Li2Ti3Pd2AuIn3 [I-4m2]
functional: r2SCAN meta-GGA
shear modulus: 54 GPa
Young's modulus: 141 GPa

trigonal Li3MgB6C6 [P312]
functional: r2SCAN meta-GGA
shear modulus: 92 GPa
Young's modulus: 228 GPa

NdMnB4 [Pbam]
functional: r2SCAN meta-GGA
shear modulus: 168 GPa
Young's modulus: 379 GPa

cubic NaLiPdH6 [F-43m]
functional: r2SCAN+rVV10
shear modulus: 20 GPa
Young's modulus: 50 GPa

MnFe3O4 [P-1]
functional: r2SCAN+U
shear modulus: 58 GPa
Young's modulus: 156 GPa

LiZr3N4 [I4/mmm]
functional: r2SCAN meta-GGA
shear modulus: 160 GPa
Young's modulus: 388 GPa

rhombohedral LiNi6O7 [R-3]
functional: r2SCAN+U
shear modulus: 100 GPa
Young's modulus: 254 GPa

tetragonal ordered In0.25Al0.75Sb [I-42m]
functional: r2SCAN meta-GGA
shear modulus: 30 GPa
Young's modulus: 75 GPa

cubic NaCaAg4 [F-43m]
functional: r2SCAN meta-GGA
shear modulus: 21 GPa
Young's modulus: 55 GPa

tetragonal TiCu5AgBe3 [P4mm]
functional: r2SCAN meta-GGA
shear modulus: 58 GPa
Young's modulus: 152 GPa

cubic ZrTc2Zn [Fm-3m]
functional: r2SCAN+rVV10
shear modulus: 53 GPa
Young's modulus: 146 GPa

monoclinic BaSr2Nb4O8Te [P21/m]
functional: r2SCAN meta-GGA
shear modulus: 53 GPa
Young's modulus: 139 GPa

rhombohedral AlTiN2 [R-3m]
functional: r2SCAN meta-GGA
shear modulus: 209 GPa
Young's modulus: 502 GPa
measured: Ti0.5Al0.5N (alloy): Young's modulus 450 GPa (film, approximate, sputtered coating, residual stress -1.5 GPa)

InGe3Te [P63mc]
functional: r2SCAN+rVV10
shear modulus: 25 GPa
Young's modulus: 61 GPa

monoclinic Mg3ZnO2(NO3)(OH)3 [P21]
functional: r2SCAN+rVV10
shear modulus: 30 GPa
Young's modulus: 78 GPa

hexagonal HoGa2 [P6/mmm]
functional: r2SCAN meta-GGA
shear modulus: 63 GPa
Young's modulus: 152 GPa

Heusler Ru2TiSn
functional: r2SCAN meta-GGA
shear modulus: 123 GPa
Young's modulus: 312 GPa

D011 NiAl3
functional: r2SCAN meta-GGA
shear modulus: 74 GPa
Young's modulus: 185 GPa
measured: Young's modulus 143 GPa

Y2ZnO2 [I4/mmm]
functional: r2SCAN meta-GGA
shear modulus: 34 GPa
Young's modulus: 88 GPa

InAlTe2I2 [Pc]
functional: r2SCAN+rVV10
shear modulus: 11 GPa
Young's modulus: 27 GPa

Tb4ZrAl15 [R-3m]
functional: r2SCAN meta-GGA
shear modulus: 67 GPa
Young's modulus: 159 GPa

tetragonal Cu2FeSiSe4 [I-42m]
functional: r2SCAN meta-GGA
shear modulus: 29 GPa
Young's modulus: 76 GPa

Cs2Sn2S3 [I213]
functional: r2SCAN meta-GGA
shear modulus: 2 GPa
Young's modulus: 6 GPa

trigonal AsTe2 [P-3m1]
functional: r2SCAN+D4
shear modulus: 8 GPa
Young's modulus: 23 GPa